Simulation summary

gallium(III) nitride, gold interstitial defect, net spin moment: 0 μB for charge +1, 1 μB for charge 0, metastable defect configuration for charge +1 by r2SCAN (remark: this method missed its lab check) => transition level above valence band (+1/0) 2.33 eV, transition level below conduction band (+1/0) 0.04 eV
reaction of Si(NH₂)₂(OH)-NHSiH₃ (SiN cluster model) with liquid water to break the Si-N bond, 3 additional explicit water molecules, pure water, associative mechanism by DLPNO-CCSD(T)/CBS//B3LYP-D4 plus ωB97M-V/SMD solvation (remark: this method missed its lab check; in ωB97M-V/SMD it lies below a neighboring minimum, so is no barrier from that side) => Gibbs energy of the second transition state relative to the separated reactants (2 H transfers, 25 °C) 62.7 kJ/mol, Gibbs energy of the fourth transition state relative to the separated reactants (H transfer, 25 °C) 34.8 kJ/mol
Si(111), with one H on each top Si atom, etch step (*Si)3SiH + H2O(g) → (*Si)3Si(OH) + H2(g) (H2O replacing H), 1.15 nm² cell by HSE06-D3(BJ)//r²SCAN+rVV10 (remark: not checked against measurements) => adsorption energy before reaction (negative if bound) -0.12 eV, reaction energy (from the separated reactants to the separated products) -0.46 eV, reaction energy (from the separated reactants to the adsorbed products, before desorption) -0.52 eV, desorption energy of the gaseous product 0.06 eV
SiH₂CH₃ adsorbed on the Si-terminated (101̄1) surface of hexagonal MoSi₂ by r²SCAN+rVV10//rev-vdW-DF2 (remark: the same calculation in rev-vdW-DF2 missed its lab check; some starts fell apart, so it may be short-lived) => formation energy (against CH4(g), SiH4(g) and H2(g)) -0.76 eV
a 5-atom Pt cluster on Cu(111), unreacted with the surface by RPBE (remark: the same calculation in r2SCAN+rVV10 missed its lab check; a larger cell may hold a lower, longer shape) => energy of the heaped or upright form less the flat-lying form 0.87 eV
gaseous Sc(OMe)2, name: dimethoxoscandium by B2GP-PLYP-D3(BJ)//ωB97X-D3(BJ) (remark: not checked against measurements) => vertical ionization energy 5.79 eV, adiabatic ionization energy 5.71 eV, vertical electron affinity 0.57 eV, adiabatic electron affinity 0.63 eV, anion vertical detachment energy 0.64 eV
polar o-ZrO₂ co-doped on the cation sublattice with Sr (6.25%) and Mo (6.25%), zero stress, single Zr₂₈Sr₂Mo₂O₆₄ SQS, single domain, axis 1 ∥ long axis, axis 3 ∥ P (fluorite reference) by LDA (remark: not checked against measurements) => elastic constant C11 344 GPa, elastic constant C22 360 GPa, elastic constant C33 339 GPa, elastic constant C23 126 GPa, elastic constant C13 116 GPa, elastic constant C12 143 GPa
rhombohedral Ir₇La₂ (R3̄m, no. 166), cell and coordinates from the r²SCAN meta-GGA by LAK => product ρλ of resistivity and mean free path (constant mean free path, along a) 14.6 ×10⁻¹⁶ Ω m², product ρλ of resistivity and mean free path (constant mean free path, along c) 20.9 ×10⁻¹⁶ Ω m², product ρλ of resistivity and mean free path (constant mean free path, from the conductivity's mean over directions) 16.3 ×10⁻¹⁶ Ω m²